Simulation summary

HSE06 ΔSCF on r2SCAN geometries run on InGaZnO4 (amorphous, low density, 5.24 g/cm³), In atom (neighbours O at 2.01, 2.02, 2.11 and 2.12 Å; nearest metal Ga at 3.24 Å; 2.64 Å from the defect) at interstitial H (charge +1; as a hydroxyl; nearest metals Zn at 2.4 Å, In at 2.6 Å, In at 2.9 Å, In at 3.1 Å and Ga at 3.2 Å) (remark: not checked against measurements; a learned potential made the glass; without the cell's charged background, about 0.2 eV higher per unit of positive charge) finished: In 3d core-level binding energy shift relative to the In average in the defect-free film = 0.76 eV